Computed values

crystal & symmetry & method & result \\
\hline
elpasolite AlKCs2F6 & - & r2SCAN, of the electrons alone, at long wavelengths & refraction index 1.480; birefringence magnitude 0.000 \\
HgSr2O2Cl2 & C2/m, no. 12 & DD-r2SCANH with spin-orbit coupling & calculated band-gap energy 6.36 eV \\
Tl2TiS2 & P-3m1 & r2SCAN+rVV10 & solar absorptivity of a planar surface 44 %; plasmonic figure of merit −ε′/ε″ at 633 nm 0.19; reflectance R at λ = 633 nm 48 % \\
Hg3AsF6 & Immm, no. 71 & DFT-r2SCAN & ω_p,min over all directions 0.12 eV; maximum plasma frequency over all directions 6.24 eV; root-mean-square Fermi speed ⟨v_F²⟩^(1/2) 15.77 10⁵ m/s; resistivity–mean free path product 59.4 10⁻¹⁶ Ω m²; best-axis ρλ product 19.8 10⁻¹⁶ Ω m²; current spin polarization P (majority minus minority) 0.0 % \\
intermetallic Th2Ir3Al9 & Cmcm, no. 63 & DFT-r2SCAN & mass per unit volume 8.89 g/cc; decomposition energy (negative if stable) -118 meV/atom; cohesive energy of the solid 5.58 eV atom⁻¹; Fermi-level density of states 0.02 per eV per atom \\
YSBr & Pmmn, no. 59 & DFT-r2SCAN & maximum eigenvalue of the hole effective-mass tensor 15.11 mₑ; vertical energy spacing from the valence band edge to the next band below 0.07 eV; minimum interband spacing to the next-higher band over near-edge electron states 0.07 eV; smallest separation ΔE_min to the next band for near-edge hole states 0.00 eV; smallest electron effective mass parallel to the layers from r²SCAN 0.62 mₑ; in-plane electron effective mass anisotropy m*_max/m*_min (r2SCAN) 2.8 \\
platinum zirconium titanium sulfide (Pt3ZrTi2S12) & P-31m, no. 162 & r2SCAN+rVV10 & formation energy per atom -1.02 eV atom⁻¹ \\
potassium strontium nickel arsenide (KSrNi4As4) & Cmmm, no. 65 & r2SCAN+rVV10 & formation energy per atom -0.57 eV atom⁻¹ \\